Calculated properties

ordered AlP₀.₂₅As₀.₂₅Sb₀.₅(010) surface (Cm, no. 8), 10.4 Å film by GGA-PBEsol → surface energy 0.63 J/m²
Ti3O5 (Cmcm), (001) surface, 9.9 Å film by GGA-PBEsol → surface energy 1.11 J/m²
baddeleyite-type HfO₂(001) surface, 7.8 Å film by DFT-LDA (remark: doubtful: it includes the strain energy of another functional's geometry) → surface energy 1.90 J/m²
polar orthorhombic ZrO₂(100) surface, 13.1 Å film by GGA-PBEsol → surface energy 1.45 J/m²; vs experimental value: ZrO2 (monoclinic, P21/c): mean surface energy = 2.9 J/m² (surface enthalpy, hydrated surface, averaged over facets, calorimetry on nanoparticles)
ordered Hf₀.₅Zr₀.₅N(110) surface (P4/mmm, no. 123), 4.6 Å film by GGA-PBEsol (remark: doubtful: it includes the strain energy of another functional's geometry) → surface energy 1.78 J/m²
tetragonal CuZr₂(001) surface, 22.1 Å film by WC (remark: doubtful: it includes the strain energy of another functional's geometry) → surface energy 2.30 J/m²
hcp Rh(112̄0) surface, 5.5 Å film by GGA-PBE → surface energy 2.48 J/m²
clinocervantite (SbO₂), (001)-oriented surface, 9.1 Å film by GGA-PBEsol → surface energy 1.57 J/m²
Ti₂Sn(112̄0) surface (P6₃/mmc, no. 194), 7.0 Å film by PET-OMAD-S (machine-learned potential) → surface energy 1.49 J/m²
rock-salt TiN (Fm-3m), (001) surface, 4.2 Å film by PET-MAD-S 1.6 (machine-learned potential) → surface energy 1.53 J/m²
ordered In₀.₅Ga₀.₅As₀.₅Sb₀.₅(112̄0) surface (R3m, no. 160), 4.4 Å film by PET-OMAD-S (machine-learned potential) → surface energy 0.36 J/m²
Mn₃Pt(0001) surface (P6₃/mmc, no. 194), 5.9 Å film by GGA-PBEsol (remark: doubtful: it includes the strain energy of another functional's geometry) → surface energy 3.08 J/m²